We ran DFT-PBE on Ga1 In1 N4 Sc2 (I4/mmm) and found that its lattice parameter a is 4.518 Å and its c is 9.018 Å.